crystal; symmetry; case; method; remark; result
PbFeTeO6; P312; -; r2SCAN; -; "unit cell dimension a 5.080 Å; lattice constant c 5.405 Å; ρ_calc 6.690 g/cm^3; mean nearest-neighbour (NN) spacing 1.966 Å"
ordered CdSe0.5Te0.5; P3m1; -; PBEsol; -; cell volume per atom 31 Å3/atom
C40H42; P-1; at 1 GPa; mBEEF; doubtful; hole eff. mass (directional harmonic avg.) 3.149 m₀
MgCdPbHgSe4; I-4; at 1.5 GPa; HSE06; -; "unit cell dimension a 6.216 Å; lattice constant c 12.40 Å; ρ_calc 5.961 g/cm^3; mean nearest-neighbour (NN) spacing 2.630 Å; d_min(Se–first shell) 2.563 Å; longest center-to-vertex distance in the Se coordination polyhedron 2.909 Å"
ordered YTe0.5S0.5; R3m; -; HSE03; -; cell volume per atom 25 Å3/atom
SnRu6Hf; P4/mmm; -; LDA; -; D(E) averaged from about 0.2 eV below to about 0.2 eV above EF 1.355 states/eV per atom
GaAuSc; P-6m2; -; r2SCAN; -; "ρ_calc 9.408 g/cm^3; mean nearest-neighbour (NN) spacing 2.701 Å; unit cell dimension a 4.400 Å; lattice constant c 3.281 Å; mean bond length between the Au site and its 3 nearest neighbours 2.540 Å"
Ga2Ti4S; C2/m; -; r2SCAN; -; D(E) averaged from about 0.2 eV below to about 0.2 eV above EF 0.717 states/eV per atom
CuLi2SbS4; Pc; +1% biaxial strain in the (001) plane; Hartree-Fock; -; "onset energy of strong light absorption (abs. coeff. 10/μm) 9.118 eV; spectral reflectance at 589 nm 8.482 %; index of refraction n for 589 nm light 1.822; extinction coefficient k at 589 nm 0.000; index of refraction n for 193 nm light 1.997; extinction coefficient k at 193 nm 0.000"
Co7Rh; P-6m2; -; HSE06; -; net magnetic moment μ 1.8 μ_B/atom
GaCaAsO; P63mc; -; SevenNet-l3i5 (machine-learned potential); -; "isotropic shear modulus μ (Hill approximation) 26.02 GPa; Young's modulus (Voigt–Reuss–Hill average) 67.41 GPa; elastic modulus C11 104.2 GPa; elastic modulus C12 48.79 GPa; elastic modulus C13 30.61 GPa; elastic modulus C33 77.12 GPa"
EuLi2GeS4; I-42m; -; PBEsol; -; highest spin moment of any atom 6.605 Bohr magnetons
BiScSe3; P-1; -; SevenNet-l3i5 (machine-learned potential); -; cell volume per atom 29 Å3/atom
CuAg2PTe4; I-4; -; PET-MAD-S 1.6 (machine-learned potential); without LO-TO splitting; highest optical phonon frequency at Γ 294 cm-1
Zn3CdS3Se; Cm; on the lattice of MgZn3S3Se; DD-r2SCANH; -; calculated band gap Eg 3.1 eV
AgLiSiSSe2; P21; -; HSE06; -; calculated band gap Eg 2.9 eV
CrGeO3; Pmma; spins alternating (100) planes; MN12-SX; -; "calculated direct band gap 1.195 eV; highest spin moment of any atom 3.681 Bohr magnetons"
Mg3WN4; I-42m; -; MACE-MPA-0 (machine-learned potential); -; "elastic modulus C44 78.17 GPa; Poisson's ratio (Hill) 0.300; longitudinal acoustic velocity (polycrystalline average) 6.473 km s⁻¹; transverse sound velocity vt of the polycrystalline aggregate 3.462 km s⁻¹; Debye temperature from elastic constants 485.8 K"
InAg2SbSe4; Cmme; -; SevenNet-0 (machine-learned potential); -; cell volume per atom 24 Å3/atom
Hg2K2STeSe; Cm; -; r2SCAN; -; calculated band gap Eg 0.9 eV
SnZn3CdO6; R3m; -; evGW0@r2SCAN; -; calculated direct band gap 1.281 eV
BaSnF6; Fm-3m; +1.6% biaxial strain in the (111) plane, other dimensions held; evGW@r2SCAN; -; calculated direct band gap 11.79 eV
HgCaGe; Pnma; -; PBEsol; -; calculated band gap Eg 0.0 eV
Ni5PtCo; R3m; -; MACE-MPA-0 (machine-learned potential); -; "elastic modulus C44 80.37 GPa; Poisson's ratio (Hill) 0.308; longitudinal acoustic velocity (polycrystalline average) 5.559 km s⁻¹; transverse sound velocity vt of the polycrystalline aggregate 2.928 km s⁻¹; Debye temperature from elastic constants 426.8 K"